According to r2SCAN meta-GGA, substitutional gallium (Ga_In) near the interface in an amorphous HfO2-on-In2O3 stack, both layers amorphous (a-In2O3 side of interface 1, d = 3.1 Å) (remark: one site in one model; a metastable level in HSE06; the glass itself may hold the carrier; involves a charge at which the stack's own anions bond to each other; the same calculation in HSE06 missed its lab check) has a transition level above valence band of amorphous In2O3 (+2/+1) of 1.11 eV.